{"compound": "Sn2MoS3Te3", "space_group": "P3m1", "method": "r²SCAN", "density of states within about 0.2 eV of the Fermi energy [states/eV per atom]": 0.453}
{"compound": "tetragonal ordered Mg0.8Zn0.2Se", "space_group": "I-4m2, tetragonal", "method": "SevenNet-l3i5 (machine-learned potential)", "formation energy per atom [eV atom⁻¹]": -1.13}
{"compound": "ScPd2Au", "space_group": "P4/mmm", "method": "BEEF-vdW", "calculated electronic band gap [eV]": 0.00}
{"compound": "cubic HfAg3LiSe4", "space_group": "P-43m, cubic", "method": "LDA+U", "electron effective mass [m_0]": 0.22}
{"compound": "Mg4HfGe3O12", "space_group": "P-1", "method": "GGA-PBEsol", "calculated electronic band gap [eV]": 3.28}
{"compound": "rhombohedral BaCO3", "space_group": "R32, rhombohedral", "experiment": "BaCO3 (witherite, Pnma): refractive index = 1.6 (powder, pigment, direction-averaged)", "method": "HSE06+BSE", "binding energy of the lowest zero-momentum exciton [eV]": 2.184, "real part of the complex refractive index at 589 nm with excitonic effects": 1.724}
{"compound": "In3AlSb4", "space_group": "P-4m2", "method": "GGA-PBEsol", "formation energy per atom [eV atom⁻¹]": -0.08}
{"compound": "CsVSSe2", "space_group": "P-1", "method": "rSCAN", "maximum site-projected spin moment [Bohr magnetons]": 1.117}